| formula | space group | case | theory | remark | formation energy [eV] |
|---|---|---|---|---|---|
| trigonal Ti2Si3C5 | No. 156 | neutral V_C center (site 2 of 5), 30-atom cell, from the pure elements | PBEsol | doubtful: it includes the strain energy of another functional's geometry | 2.49 |